DFT results

PBEsol ΔSCF on r2SCAN+rVV10 geometries gives a surface Ru atom (bonded to 9 Ru, and to C of the adsorbate; level with the adsorbate-free surface's top heavy atom; one of 3 alike) beside reacted tricarbonyl(1,3-cyclohexadiene)ruthenium (split into C8H8O2Ru (on Ru) and CO (on Ru)) on bare Ru(0001) (coverage 0.99 per nm²) (remark: its lab check passed, but had no case like this; other products may be lower) a binding energy of the Ru 3d5/2 photoemission line (zero at the Fermi level, calibrated using one measured line) of 279.63 eV and a Ru 3d5/2 binding energy shift relative to the substrate peak of -0.36 eV.